Computed values

## Ta4Co5As5 (I-4), electrons
HSE06+SOC results
Seebeck coefficient S at T = 900 K and doping concentration 1e+18 cm⁻³: -797 μV/K
Seebeck coefficient S at T = 900 K and doping concentration 1e+19 cm⁻³: -599 μV/K
Seebeck coefficient S at T = 900 K and doping concentration 1e+20 cm⁻³: -401 μV/K
Seebeck coefficient S at T = 900 K and doping concentration 1e+21 cm⁻³: -206 μV/K